First-principles data

a shorted capacitor of polar (Pca21) Hf0.5Zr0.5O2 (001) between Mo(110) electrodes (8 cation planes thick, ordered alloy, bcc Mo strained to fit the film, abrupt single-domain model, polarization counted from cubic fluorite, with 1/2 O removed and 1/2 N added for each outermost cation at its top interface, polarized toward the top interface) was studied in r²SCAN+rVV10 (remark: not checked against measurements; includes any change in the interface's reconstruction), where its energy change from the stoichiometric interface (relative to O2 and N2 at 0 K, uncorrected) equals 2.03 eV per O replaced. a shorted capacitor of polar (Pca21) Hf0.5Zr0.5O2 (001) between W(110) electrodes (8 cation planes thick, ordered alloy, bcc W strained to fit the film, abrupt single-domain model, polarization counted from cubic fluorite, with 1/2 O removed and 1/2 N added for each outermost cation at its top interface, polarized toward the top interface) was studied in RPBE on r²SCAN+rVV10 geometries (remark: not checked against measurements; includes any change in the interface's reconstruction), where its energy change from the stoichiometric interface (relative to O2 and N2 at 0 K, uncorrected) equals 2.01 eV per O replaced.